DFT results

Task: estimate the transition-state theory on r2SCAN+rVV10 result for tetrakis(ethylmethylamido)hafnium adsorbed on F-terminated TiN(111) (a full F monolayer on the sites of the next N layer) (supercell area 0.93 nm², p_gas = 10 Pa) (remark: not checked against measurements; crowded by its periodic images).
Answer: log10 of the equilibrium fractional coverage of the molecular (non-dissociated) precursor state at 250 °C, ignoring its reactions -6.9

Task: estimate the transition-state theory on rev-vdW-DF2//r2SCAN+rVV10 result for the reaction O-H* + InMe3 → O-InMe2* + CH4 (InMe3 = trimethylindium) at a full inhibitor layer of (dimethylamino)trimethylsilane (bound by SiMe3(NMe2) + H* → SiC3H9* + C2H7N; 2.5 per nm²), less one molecule per cell, on non-crystalline HfO2 with 6.7 surface OH groups per square nanometer (supercell area 1.19 nm², p_gas = 10 Pa) (remark: not checked against measurements; one patch of a glass that a learned potential made; with estimated vibrations).
Answer: Arrhenius activation energy of the reaction from the adsorbed state at 250 °C 0.80 eV, log k (base 10, k in s⁻¹) for the surface reaction from the adsorbed state at 250 °C 5.4, log kb (base 10, backward reaction, s⁻¹) at 250 °C 3.6 and decadic logarithm of the reaction probability per incident molecule at 250 °C -5.9

Task: estimate the transition-state theory on rev-vdW-DF2//r2SCAN+rVV10 result for the reaction [C8H17O3P]H* + HfCl4 → [C8H17O3P]HfCl3* + HCl at a full inhibitor layer of octylphosphonic acid (bound by OctPO3H2 + OH* → PC8H18O3* + H2O; 4.1 per nm²), less one molecule per cell, on amorphous SiO2 with 4.1 OH per nm² (1.45 nm² cell, gas at 10 Pa) (remark: not checked against measurements; a higher saddle may lie on the way; from a constrained structure, not a true saddle; one patch of a glass that a learned potential made; the products lie above the transition state; the reference layer relaxed to a lower form; the slab has a lower form; with estimated vibrations).
Answer: Arrhenius activation energy of the reaction from the adsorbed state at 250 °C 0.37 eV, log k (base 10, k in s⁻¹) for the surface reaction from the adsorbed state at 250 °C 8.8 and decadic logarithm of the reaction probability per incident molecule at 250 °C -3.4